Simulation summary

We ran DFT-r2SCAN on a Hf₄ZrC₄(31-2) slab (C2/m) and found that its surface energy is 1.9 J/m².

When the (311) surface of PdSi26C27 (F-43m) is calculated with DFT-r2SCAN, the surface energy is 3.5 J/m².

When the (11-1) surface of monoclinic Co4Al13 (C2/m) (no spin) is calculated with DFT-r2SCAN, the surface energy is 1.4 J/m².

When a chalcopyrite CdSnAs₂(312) slab is calculated with DFT-r2SCAN, the surface energy is 0.7 J/m².

When a Cu₇Ag(001) slab (Pmmm) is calculated with DFT-r2SCAN, the surface energy is 1.4 J/m².

When the (02-21) surface of Mo7Cr (R-3m) is calculated with DFT-r2SCAN, the surface energy is 3.1 J/m².

When a Hf₂Ag(111) slab (I4/mcm) is calculated with r2SCAN+rVV10, the surface energy is 1.9 J/m².

When a MoIr₃(221) slab (Pm-3m) is calculated with DFT-r2SCAN, the surface energy is 2.9 J/m².